First-principles data

The band of the Si-O stretch of O bonded to Mo and Si (mixed with the Si-O stretch of OH bonded to Si; 2 modes per cell) at the reacting site after the step O-H* + (O)2MoCl3* → (O)3MoCl2* + HCl (earlier: MoCl5 binds at O-H and loses Cl as HCl, then the grafted group loses Cl as HCl to another O-H) on amorphous SiO2 with 4.1 OH/nm² (simulation cell of 1.5 nm²) was studied in PBEsol (remark: not checked against measurements; one small patch, and a learned potential made the glass; the product may have lower forms), where its out-of-plane IR intensity per cell equals 78 km/mol.